First-principles data

formula	case	theory	remark	result
(0001) surface of LaF₃	ligand transfer F* + SiCl3(CH3) → Cl* + SiFCl2(CH3), which hands Cl to a top La atom (originally bonded to 9 F), in-plane supercell area: 1.33 nm2	transition-state theory on r²SCAN+rVV10	this method missed its lab check on barriers; other bonds change too	log10 of the rate of crossing the barrier in s⁻¹ (from the gas at 1 Torr, per free site, 150 °C) 4.2; log10 of the rate of crossing the barrier in s⁻¹ (from the gas at 1 Torr, per free site, 250 °C) 3.6; log10 of the rate of crossing the barrier in s⁻¹ (from the gas at 1 Torr, per free site, 350 °C) 3.1; log10 of the rate constant of crossing the barrier in s⁻¹ (from the adsorbed state, 150 °C) 9.8; log10 of the rate constant of crossing the barrier in s⁻¹ (from the adsorbed state, 250 °C) 10.4; log10 of the rate constant of crossing the barrier in s⁻¹ (from the adsorbed state, 350 °C) 10.8
low-cristobalite SiO₂(101) with 4.9 single silanol groups per square nanometre	reaction O-Mn(iPr-amd)* + NH3 → O-Mn(NH2)* + HiPr-amd (co-reactant's ligand exchange; following O-H* + Mn(iPr-amd)2 → O-Mn(iPr-amd)* + HiPr-amd; the grafted Mn is bonded to one O and one OH of the surface; iPr-amd = N,N'-diisopropylacetamidinato), 1.63 nm² simulation cell	transition-state theory on rev-vdW-DF2//r²SCAN+rVV10	r2SCAN+rVV10 missed its lab check on barriers; a barrierless path may exist	log10 of the rate of crossing the barrier in s⁻¹ (from the gas at 1 Torr, per free site, 100 °C) 2.1; log10 of the rate of crossing the barrier in s⁻¹ (from the gas at 1 Torr, per free site, 200 °C) 2.0; log10 of the rate of crossing the barrier in s⁻¹ (from the gas at 1 Torr, per free site, 300 °C) 2.0; log10 of the rate of crossing the barrier in s⁻¹ (from the gas at 1 Torr, per free site, 400 °C) 2.0; log10 of the rate constant of crossing the barrier in s⁻¹ (from the adsorbed state, 100 °C) 2.4; log10 of the rate constant of crossing the barrier in s⁻¹ (from the adsorbed state, 200 °C) 4.4
Si(111) surface with each topmost Si atom bonded to one H atom	etch step (*Si)3Si(OCH3) + HCl(g) → (*Si)2SiCl(OCH3) + *SiH (HCl breaking the Si-Si back bond), lateral cell size: 1.15 nm²	transition-state theory on r²SCAN+rVV10	this method missed its lab check on barriers	log10 of the rate of crossing the barrier in s⁻¹ (from the gas at 1 Torr, per free site, 25 °C) -21.1; log10 of the rate of crossing the barrier in s⁻¹ (from the gas at 1 Torr, per free site, 250 °C) -10.8; log10 of the rate of crossing the barrier in s⁻¹ (from the gas at 1 Torr, per free site, 600 °C) -5.2; log10 of the rate constant of crossing the barrier in s⁻¹ (from the adsorbed state, 25 °C) -16.7; log10 of the rate constant of crossing the barrier in s⁻¹ (from the adsorbed state, 250 °C) -4.2; log10 of the rate constant of crossing the barrier in s⁻¹ (from the adsorbed state, 600 °C) 2.5
clean Ge(001)-(2×1)	reaction Si2H6(g) → Si2H5* + H* (dissociative adsorption; Si2H5 goes to the P atom and H to the Ge atom) at the two atoms of one dimer (bare Ge and bare P), 2.56 nm² simulation cell	transition-state theory on HSE06-D3(BJ)//r²SCAN+rVV10	r2SCAN+rVV10 missed its lab check on barriers; its electronic state is in doubt	log10 of the rate of crossing the barrier in s⁻¹ (from the gas at 1 Torr, per free site, 300 °C) 3.4; log10 of the rate of crossing the barrier in s⁻¹ (from the gas at 1 Torr, per free site, 400 °C) 3.1; log10 of the rate of crossing the barrier in s⁻¹ (from the gas at 1 Torr, per free site, 500 °C) 2.9; log10 of the rate constant of crossing the barrier in s⁻¹ (from the adsorbed state, 300 °C) 8.4; log10 of the rate constant of crossing the barrier in s⁻¹ (from the adsorbed state, 400 °C) 8.9; log10 of the rate constant of crossing the barrier in s⁻¹ (from the adsorbed state, 500 °C) 9.3
(110) surface of CuCl	ligand transfer Cl* + BBr3 → Br* + BClBr2, which hands Br to a top Cu atom (originally bonded to 3 Cl), in-plane supercell area: 1.60 nm2	transition-state theory on RPBE//r²SCAN+rVV10	r2SCAN+rVV10 missed its lab check on barriers; the whole slab distorted, so it may not be the real surface	log10 of the rate of crossing the barrier in s⁻¹ (from the gas at 1 Torr, per free site, 150 °C) -11.4; log10 of the rate of crossing the barrier in s⁻¹ (from the gas at 1 Torr, per free site, 250 °C) -9.2; log10 of the rate of crossing the barrier in s⁻¹ (from the gas at 1 Torr, per free site, 350 °C) -7.7
Ge(110) surface with each topmost Ge atom bonded to one H atom	etch step (*Ge)(*GeH)2Ge(OCH3) + HCl(g) → (*Ge)(*GeH)GeCl(OCH3) + *GeH2 (HCl breaking the Ge-Ge chain bond), lateral cell size: 1.36 nm²	transition-state theory on RPBE//r²SCAN+rVV10	r2SCAN+rVV10 missed its lab check on barriers	log10 of the rate of crossing the barrier in s⁻¹ (from the gas at 1 Torr, per free site, 25 °C) -28.5; log10 of the rate of crossing the barrier in s⁻¹ (from the gas at 1 Torr, per free site, 250 °C) -15.0; log10 of the rate of crossing the barrier in s⁻¹ (from the gas at 1 Torr, per free site, 600 °C) -7.7
(110) face of In₀.₅Ga₀.₅As with no preadsorbed species	etch step CH3Cl(g) → CH3 (on 1 As) + Cl (on 1 In) (CH3Cl breaking its C-Cl bond), lateral cell size: 1.46 nm²	transition-state theory on r²SCAN+rVV10	not checked against measurements; the alloy is an ordered stand-in	log10 of the rate of crossing the barrier in s⁻¹ (from the gas at 1 Torr, per free site, 25 °C) 0.8; log10 of the rate of crossing the barrier in s⁻¹ (from the gas at 1 Torr, per free site, 250 °C) 1.4; log10 of the rate of crossing the barrier in s⁻¹ (from the gas at 1 Torr, per free site, 600 °C) 1.9; log10 of the rate constant of crossing the barrier in s⁻¹ (from the adsorbed state, 25 °C) 1.9; log10 of the rate constant of crossing the barrier in s⁻¹ (from the adsorbed state, 250 °C) 6.2; log10 of the rate constant of crossing the barrier in s⁻¹ (from the adsorbed state, 600 °C) 8.5
2×2 Al adatom structure of clean AlN(000-1)	reaction NH2N(CH3)2(g) → NH2* + N(CH3)2* (dissociative adsorption; NH2 goes to the N rest atom and N(CH3)2 to the Al adatom) at an adatom and the nearest rest atom (bare Al and bare N), 1.00 nm² simulation cell	transition-state theory on rev-vdW-DF2//r²SCAN+rVV10	r2SCAN+rVV10 missed its lab check on barriers	log10 of the rate of crossing the barrier in s⁻¹ (from the gas at 1 Torr, per free site, 1350 °C) 4.5; log10 of the rate of crossing the barrier in s⁻¹ (from the gas at 1 Torr, per free site, 1600 °C) 4.2; log10 of the rate constant of crossing the barrier in s⁻¹ (from the adsorbed state, 1100 °C) 8.8; log10 of the rate constant of crossing the barrier in s⁻¹ (from the adsorbed state, 1350 °C) 9.5; log10 of the rate constant of crossing the barrier in s⁻¹ (from the adsorbed state, 1600 °C) 10.0